B2 PtAl, neutral Pt vacancy defect (Vac_{Pt}), 32-atom supercell, Pt-rich conditions by PET-OMAD-S (machine-learned potential) → formation enthalpy 1.23 eV
RhTe2 (Pnnm), (100) surface, 10.8 Å film by DFT (PBEsol) → E_surf 1.04 J/m²
CuSn₄ (Ccce), (110) surface, 5.5 Å thick by MS2 (remark: doubtful: it includes the strain energy of another functional's geometry) → E_surf 0.52 J/m²
TiRuAgAl (F-43m), (110) surface, 4.4 Å film by DFT (PBE) → E_surf 1.40 J/m²
MgO (I4/mmm), (001) biaxial strain, ε∥ = +0.8% by r²SCAN+D3(BJ)-ATM → theoretical largest energy gap near the Fermi level 5.414 eV, theoretical occupied-unoccupied gap 5.414 eV; vs experimental value: unstrained MgO (Fm-3m): band gap = 7.8 eV (direct)
GaSe, neutral Ga on the Se site (Ga_{Se}) in a sheet, periodic cell with 36 atoms by hybrid DFT (HSE06) → theoretical largest energy gap near the Fermi level 0.978 eV, net spin magnetization integrated over the cell 1 μ_B, highest spin moment of any atom 0.179 μ_B
Ga₃AlO₆ (Cm), S-on-O substitution (S_{O}) (site 2 of 6), 1 out of 18 by MACE-MPA-0 (machine-learned potential) → ΔE_sub 4.23 eV
SnGeO₄ (Cmmm), (010) surface, 6.6 Å thick by SCAN (remark: doubtful: it includes the strain energy of another functional's geometry) → E_surf 1.21 J/m²
TaTi₃Si₂Ge₂ (Pmmm), neutral Ti on the Ta site (Ti_{Ta}), vs. pure elements, 32 atoms/cell by DFT (PBE) → formation enthalpy -0.73 eV
TlVO₃ (Pbcm), H-on-O substitution (H_{O}) (site 3 of 3), 1 out of 24 by DFT (r2SCAN) → net spin magnetization integrated over the cell 1 μ_B, highest spin moment of any atom 0.611 μ_B
AgBiSCl₂ (Cmcm), (100) surface, 4.0 Å thick by PBE0@PBE → theoretical minimum vertical band gap 3.933 eV
Pt₄Te₃SSe₄, two-dimensional structure by hybrid DFT (HSE06) → theoretical band gap 1.62 eV
Ga₃As₂Sb (Imm2), (010) surface, 12.6 Å thick by PET-OMAD-S (machine-learned potential) → E_surf 0.65 J/m²
InNa3O2 (Pmmm), Cd substituting for In, 1 in 4 by PET-MAD-S 1.6 (machine-learned potential) → ΔE_sub -0.01 eV
cubic Cs₂ZrI₆, (111) surface, 6.7 Å thick by DFT (PBEsol) → VBM depth below vacuum 5.71 eV
Ca₂SnPBr₃ (P4/mmm) by DFT (PBEsol) → mean atomic volume 28.6 Å³/atom
Li₆ZnO₄ (P4₂/nmc), neutral O vacancy defect (Vac_{O}), vs. pure elements, 44 atoms/cell by DFT (LDA) (remark: doubtful: it includes the strain energy of another functional's geometry) → formation enthalpy 6.25 eV
LuN (Fm3̄m), (001) surface, 14.1 Å thick by hybrid DFT (HSE06) → electron affinity (EA) 2.72 eV
TaSi₅C₆ (P3m1), neutral Si on the Ta site (Si_{Ta}), periodic cell with 48 atoms by DFT (PBEsol) → density of states within about 0.4 eV of the Fermi energy 0.128 states/eV per atom
HfZrSe₂Te₂ (P3m1), Bi-on-Te substitution (Bi_{Te}) (next to 3 Zr), 12.5% Bi substitution by r²SCAN+D3(BJ)-ATM → density of states within about 0.4 eV of the Fermi energy 0.219 states/eV per atom
W₂GeSi₃ (Aem2), Al-on-Si substitution (Al_{Si}) (next to 5 Si and 5 W), 16.7% Al substitution by DFT (LDA) → lattice parameter a 9.087 angstrom, lattice parameter b 4.542 angstrom, c-axis lattice parameter 7.967 angstrom, mean dopant-site bond length (CN = 10) 2.643 angstrom, relative change in mean atomic volume 1.270 %
Hf2TiSe6 (R-3), sheet, 1 layer by DFT (LDA) (remark: doubtful) → vacuum work function 5.49 eV
Sn₄S₅Se₃ (Pm), two-dimensional structure, 1L by PBE+D3(BJ) (remark: doubtful) → electron affinity (EA) 5.14 eV
Ta₃B₂Si (C2/m) by DFT (LDA) → mean atomic volume 13.2 Å³/atom